clean RuAl(110) surface, surface Ru atom (bonded to H, 6 Al and 4 Ru; level with the adsorbate-free surface's top heavy atom) beside intact adsorbed (2,4-dimethylpentadienyl)(ethylcyclopentadienyl)ruthenium, adsorbed at an areal density of 1.00/nm² / RPBE ΔSCF on r2SCAN+rVV10 geometries (remark: its lab check passed, but had no case like this; partly dissociated, with a bond stretched by over 18%) / core-level Ru 3d5/2 binding-energy shift (relative to the substrate's own line) -0.20 eV